a single adatom of Ru on Ta(110) with one quarter of its top-layer sites taken by Pd was studied in transition-state theory on PBEsol with r²SCAN+rVV10's prefactor (remark: not checked against measurements; the added element's arrangement is assumed), where its rate per path of hopping in the easiest direction (25 °C) equals 9e-07 s⁻¹, its rate per path of hopping in the easiest direction (100 °C) equals 0.0045 s⁻¹, its rate per path of hopping in the easiest direction (250 °C) equals 75 s⁻¹ and its rate per path of hopping in the easiest direction (400 °C) equals 16000 s⁻¹. a threefold-coordinated C atom on a top-layer Si site (three C neighbors, one dangling bond) near the polar 4H-SiC/SiO2 interface in model 4 (1.1 Å into the 4H-SiC from interface 1, the Si face, (0001), of 4H-SiC against SiO2) was studied in HSE06 (remark: one site in one model), where its net spin moment (charge state +1) equals 0.00 μB, its length of the C atom's shortest bond, to C (charge state +1) equals 1.52 Å and its intrinsic atomic orbital (IAO) charge of the C atom (charge state +1) equals 0.25 e. SiBr3* → SiBr2* + Br* on Mo(111) was studied in RPBE//rev-vdW-DF2, where its activation barrier from the adsorbed reactant equals 0.12 eV. Within non-spin-polarized r²SCAN+rVV10//rev-vdW-DF2 in VASP, the reaction RuO(dmpd)* → Ru(dmpd)* + O* on Ru(10-11) (dmpd: 2,4-dimethylpentadienyl) (remark: the same calculation in rev-vdW-DF2 missed its lab check; these minima needn't be the lowest) is found to have a forward barrier from the local minimum just before the transition state of 0.044 eV and a reverse barrier from the local minimum just after the transition state of 0.155 eV. Within HSE06, a N vacancy defect (Vac_N) in wurtzite GaN (net spin 1 μB at charge +2 and 0 μB at charge +1) (remark: one charge is never the lowest (negative U); such energies were too low in their lab check) is found to have a vertical emission energy if radiative (electron capture at charge +2) of 1.88 eV and a vertical photoionization energy (hole release from charge +2) of 1.33 eV. The reaction O-AlMe2* + H2O2 → O-AlMe(OMe)* + H2O (oxidant's insertion; following O-H* + AlMe3 → O-AlMe2* + CH4; the grafted Al is bonded to one O and one OH of the surface) on hydroxylated α-Al2O3(0001), with 15.3 bridging OH per nm² (1.37 nm² cell) was studied in RPBE//r²SCAN+rVV10 (remark: not checked against measurements), where its activation barrier (from the adsorbed state) equals 0.16 eV, its transition-state energy (relative to the separated reactants) equals 0.23 eV, its reverse barrier (from the adsorbed products) equals 4.16 eV and its overall barrier (largest rise from any state to a later one, desorption included) equals 0.30 eV. Within r²SCAN, a Ga atom (bonded to 4 O; to 5 O without the defect; 2.37 Å from the defect) at an O vacancy (charge 0; the missing O was bonded to 3 In and 1 Ga; nearest metals In at 1.5 Å, In at 1.9 Å, Ga at 2.4 Å, In at 2.8 Å and Zn at 3.2 Å) in amorphous In-Ga-Zn oxide (In:Ga:Zn = 2:1:1) (remark: not checked against measurements; a learned potential made the glass; includes a lasting rearrangement of the glass; with the core hole its sign may differ) is found to have an initial-state Ga 1s binding-energy shift (relative to its element's mean in the defect-free film) of 0.43 eV and an initial-state Ga 1s binding-energy shift (relative to the same atom without the defect) of 0.23 eV. aq. HO2⁻ oxidation of In(OH)2(H2O)-AsH2 (In-As bond, cluster model for InAs) (3 further explicit waters, etchant at 1 mol/L, multistep oxidation) was studied in PBE0-D3(BJ)/SMD//B3LYP-D4 (remark: this method missed its lab check; the metal has fewer neighbors than in many solids, so may react far more easily than its film; the metal may hold too few waters; ωB97M-V's barriers on metals are below measured ones), where its Gibbs energy barrier at 25 °C (largest rise from the reactants or any minimum reached first) equals 93.8 kJ/mol and its log10 of the Eyring rate per bond in s⁻¹ (25 °C, 1 mol/L of etchant) equals -3.6.